PET-OMat-S (machine-learned potential) gives MoCrSb$_{4}$ [No. 3] (ε$_{biax}$ = -1% in the (010) plane) a strain energy E$_{s}$ of 2.228 meV atom⁻¹ and an average of the two in-plane principal stresses (tension taken as positive) of -1.658 GPa.

GGA-PBEsol gives ordered Ga$_{0.5}$Al$_{0.5}$As [No. 160] (ε$_{biax}$ = -2.4% in the (0001) plane) a strain energy E$_{s}$ of 13.92 meV atom⁻¹ and an average of the two in-plane principal stresses (tension taken as positive) of -4.150 GPa.

r²SCAN predicts that Tl8C4Te2SeS [R3m] (+1% biaxial strain in the (11-20) plane) has a strain energy E$_{s}$ of 1.017 meV atom⁻¹ and an average of the two in-plane principal stresses (tension taken as positive) of 0.729 GPa.

LCBOP (force field) gives a sheet of C (+1.2% biaxial strain in its plane) a strain energy E$_{s}$ of 9.077 meV atom⁻¹ and an avg. in-plane σ$_{2D}$ (tension > 0) of 4.464 N/m.